First-principles data

hybrid DFT (HSE06) gives Bi substituting for Sb (BiSb) in hexagonal Ti₆InSb₂ (space group P-62m, hexagonal) (25% Bi-doped) an average DOS within approximately ±0.4 eV of the Fermi level of 0.428 states/eV per atom.
GFN1-xTB (tight binding) predicts that trigonal AlB₇P₆As₂ (space group P3m1, trigonal) has an average DOS within approximately ±0.4 eV of the Fermi level of 0.127 states/eV per atom.
r2SCAN+SOC predicts that K substituting for Sr in BaSrZnAl (space group R3m) (1 in 7) has an average DOS within approximately ±0.4 eV of the Fermi level of 0.890 states/eV per atom.
DFT (PBEsol) gives Ir substituting for Co (IrCo) in C15 TaCo₂ (space group Fd-3m, cubic) (1 of 16 replaced) an average DOS within approximately ±0.4 eV of the Fermi level of 1.382 states/eV per atom, a DOS spin polarization near E_F of -11.22 %, a total magnetic moment per cell of 4.832 μB and a largest local spin magnetic moment μ_spin of 0.364 μB.
r2SCAN+SOC predicts that Ti substituting for Hf (TiHf) (next to 9 Au and 1 Pd) in tetragonal Hf₂PdAu₃ (space group P4mm, tetragonal) (1 of 8 replaced) has an average DOS within approximately ±0.4 eV of the Fermi level of 0.318 states/eV per atom.
HSE12s gives As substituting for Al (AsAl) in tau-manganese aluminum (1 of 16 replaced) an average DOS within approximately ±0.4 eV of the Fermi level of 0.396 states/eV per atom, a DOS spin polarization near E_F of -44.58 % and a largest local spin magnetic moment μ_spin of 3.990 μB.
rVV10 predicts that a neutral Te-on-Sn antisite (site 2 of 2) in SnPtS3Te (space group Cm) (24-atom cell) has an average DOS within approximately ±0.4 eV of the Fermi level of 0.222 states/eV per atom.
DFT (r2SCAN) gives rhombohedral La₃P₂ (space group R-3m, rhombohedral) an average DOS within approximately ±0.4 eV of the Fermi level of 0.866 states/eV per atom.